HSE06 hybrid DFT gives a vanadium atom occupying a Ti lattice site in anti-rutile dititanium nitride (6.25% V) a density of states within about 0.4 eV of the Fermi level of 0.348 states/eV per atom.

DFT (PBEsol) predicts that ordered Mg0.4Zn0.6S0.2Te0.8 (space group R3m, no. 160) has an elastic Debye temperature of 227.1 K.

r²SCAN+SOC gives the neutral Te vacancy (V_{Te}) (site 1 of 2) in Pb7 Se4 Te3 (space group Immm, no. 71) (28-atom cell, from the pure elements) (remark: doubtful: it includes the strain energy of another functional's geometry) a defect formation energy of 1.94 eV.

TM predicts that a Ge atom occupying a Ga lattice site (Ge_{Ga}) in D03 Fe3Ga (1 in 8) has a density of states within about 0.4 eV of the Fermi level of 0.927 states/eV per atom, a spin polarisation near the Fermi level of -44.82 %, a net spin moment of the cell of 53.92 μB and a largest spin moment on one atom of 2.414 μB.

HSE06 hybrid DFT predicts that a (10-10) thin film of Au1 Co3 Sn2 (about 11 Å thick (on the ordered crystal's own axes), with Si for the outermost Sn) has a net moment of 0.82 μB/atom.

HSE06+D3(BJ) predicts that the neutral Te vacancy (V_{Te}) (site 1 of 3) in ordered HfSe1.4Te0.6 (space group Cm, no. 8) (30-atom cell) has a calculated widest gap near the Fermi level of 0.930 eV and a calculated gap between filled and empty levels of 0.000 eV.

mBEEF predicts that the (100) surface of V5Au (space group Cmmm) (8.7 Å film) has a density of states within about 0.2 eV of the Fermi level of 1.214 states/eV per atom.

MACE-MPA-0 (machine-learned potential) gives Ga2AsSb (space group I-42d) a volume of 26.6 Å³/atom.

r2SCAN meta-GGA predicts that Bi substituting for Se (site 4 of 6) in TeSe3O (space group P1) (1 in 18) has a calculated widest gap near the Fermi level of 0.702 eV and a calculated gap between filled and empty levels of 0.000 eV.

DFT (PBEsol) predicts that a Ge atom occupying an In lattice site (Ge_{In}) (site 1 of 2) in As1 In1 Pd3 (space group P1, no. 1) (1 in 6) has a density of states within about 0.4 eV of the Fermi level of 0.388 states/eV per atom.

r2SCAN meta-GGA predicts that Zr6IrSe2 (space group P-62m) has a calculated band gap of 0.00 eV.

HISS predicts that Cu substituting for Zn in SrMgZn (space group P-6m2) (1 in 12) has a density of states within about 0.4 eV of the Fermi level of 0.614 states/eV per atom.

DFT (PBEsol) gives a neutral F interstitial in Hf2ZrGeO8 (space group I-42m) (24-atom cell, from the pure elements) a defect formation energy of 0.94 eV.

DFT (PBEsol) gives a Te atom occupying an I lattice site (Te_{I}) (5-fold site) in cesium calcium iodide (CsCaI3) (space group Cmcm, no. 63) (1 in 18) a substitution energy of 2.43 eV.

r2SCAN meta-GGA gives the (11-20) face of F6 Fr1 Rh1 (space group R-3, no. 148) (4.0 Å film) a largest spin moment on one atom of 1.124 μB.

PET-OMAD-S (machine-learned potential) gives V substituting for W in W3Ru (space group Pm-3n) (1 in 24) a substitution energy of -0.59 eV.

SOGGA gives the (100) face of Al1 Ge1 Ta4 (space group I422, no. 97) (12.5 Å film) a work function of 3.85 eV.

rVV10 predicts that Nb1 S3 Te3 W2 (space group Cm, no. 8) has an energy of formation of -0.52 eV/atom.

PET-OMAD-S (machine-learned potential) predicts that a neutral Nb antisite on the Mo site (Nb_{Mo}) (site 1 of 2) in Mo2 Nb1 Re1 S8 (space group Pmm2, no. 25) (24-atom cell, from the pure elements) (remark: doubtful: it includes the strain energy of another functional's geometry) has a defect formation energy of -1.66 eV.

r2SCAN meta-GGA gives a neutral C interstitial defect (C_{i}) in Mo1 Ta2 (space group P-3m1, no. 164) (36-atom cell, Ta-rich) a defect formation energy of -0.62 eV.

r²SCAN+rVV10 gives a neutral Mo antisite on the I site (Mo_{I}) (site 2 of 4) in molybdenum triiodide (MoI3) (space group Pmmn, no. 59) (32-atom cell) a mean outward shift of the defect site's first shell of neighbours of -0.622 Å and a largest shift of a host atom of 0.989 Å.

HISS predicts that a Bi atom occupying a Mn lattice site (Bi_{Mn}) in Ag4 Mn3 Te8 (space group R-3m, no. 166) (1 in 6) has a net spin moment of the cell of 18.3 μB and a largest spin moment on one atom of 4.507 μB.

r2SCAN meta-GGA predicts that a neutral Fe antisite on the vanadium site (Fe_{V}) in Fe6 Ir1 V1 (space group P4/mmm, no. 123) (32-atom cell, from the pure elements) (remark: doubtful) has a defect formation energy of 0.26 eV.

DFT-LDA gives MgSc2Ge2 (space group P4/mbm) a density of states within about 0.2 eV of the Fermi level of 0.340 states/eV per atom.